Calculations on tetragonal Os2YP2 [#139] with SG4 (remark: without LO-TO splitting) yield a highest-frequency Γ mode without LO–TO splitting of 469 cm^-1.

With r2SCAN, we obtain for MgBeGe2P4 [I-4] (remark: without LO-TO splitting) a highest-frequency Γ mode without LO–TO splitting of 521 cm^-1.

With PBEsol, we obtain for monoclinic Al2SSe2 [#9] ((010)-plane biaxial strain: +2%) (remark: without LO-TO splitting) a highest-frequency Γ mode without LO–TO splitting of 479 cm^-1.

Calculations on orthorhombic ZrGe [#63] (+3% equibiaxial strain in (001), other strain components zero) with PBEsol (remark: without LO-TO splitting) yield a highest-frequency Γ mode without LO–TO splitting of 234 cm^-1.

Calculations on PtCu4 [I4/m] with r2SCAN (remark: without LO-TO splitting) yield a highest-frequency Γ mode without LO–TO splitting of 223 cm^-1.

With r2SCAN+D3(BJ), we obtain for orthorhombic BFCl2 [#63] (under 1.5 GPa) (remark: without LO-TO splitting) a highest-frequency Γ mode without LO–TO splitting of 1275 cm^-1.

Calculations on Pb2Zn3S2Se3 [R3m] with r2SCAN (remark: without LO-TO splitting) yield a highest-frequency Γ mode without LO–TO splitting of 276 cm^-1.

With LDA, we obtain for cubic CoIrZrMg [#216] (remark: without LO-TO splitting) a highest-frequency Γ mode without LO–TO splitting of 334 cm^-1.

Calculations on rhombohedral Al4Ag [#166] with EAM (force field) (remark: without LO-TO splitting) yield a highest-frequency Γ mode without LO–TO splitting of 289 cm^-1.

With PET-OMAD-S (machine-learned potential), we obtain for orthorhombic Al2Ga2InSb5 [#44] (remark: without LO-TO splitting) a highest-frequency Γ mode without LO–TO splitting of 308 cm^-1.

With BLYP, we obtain for CaPtZn2 [P4/mmm] (remark: without LO-TO splitting) a highest-frequency Γ mode without LO–TO splitting of 210 cm^-1.

With HSE06, we obtain for cubic AlLiCs2Cl6 [#225] ((111)-plane biaxial strain: +1.5%) (remark: without LO-TO splitting) a highest-frequency Γ mode without LO–TO splitting of 326 cm^-1.

Calculations on cubic Pt3Nb [#221] (constrained to the NbCo3 lattice) with MACE-MPA-0 (machine-learned potential) (remark: without LO-TO splitting) yield a highest-frequency Γ mode without LO–TO splitting of 322 cm^-1.

With PBEsol, we obtain for ScCuOS [P4/nmm] (remark: without LO-TO splitting) a highest-frequency Γ mode without LO–TO splitting of 583 cm^-1.

With r2SCAN, we obtain for tetragonal Ru2YP2 [#139] (constrained to the ScRu2P2 lattice) (remark: without LO-TO splitting) a highest-frequency Γ mode without LO–TO splitting of 493 cm^-1.

Calculations on Ca3Zn2Ga [P4/mmm] with HISS (remark: without LO-TO splitting) yield a highest-frequency Γ mode without LO–TO splitting of 186 cm^-1.